## Hf2TaN3 (Immm)
PET-MAD-S 1.6 (machine-learned potential) results
formation enthalpy: -1.6 eV/atom

## HfCuSi2 (P4/nmm)
PBEsol results
formation enthalpy: -0.6 eV/atom